* monoclinic ZrO2 [P21/c], W on Zr's site, charge -1, spin 3/2, about C1 symmetry: DD-PBE0 on HSE06 geometries integrated spin density summed over all O sites 0.63 electrons, integrated spin density summed over all W sites 2.21 electrons, integrated spin density summed over all Zr sites 0.17 electrons